Simulation summary

* Ba2Si6P6S5 (space group C2, No. 5): r2SCAN+rVV10 E_f -0.76 eV per atom
* RbOsCl6 (space group F-43m, No. 216): r2SCAN+rVV10 E_f -1.15 eV per atom
* Na2TlGdCl6 (space group R-3): r2SCAN+rVV10 E_f -2.13 eV per atom
* RbKBr (space group P3m1, No. 156): r2SCAN+rVV10 E_f -1.26 eV per atom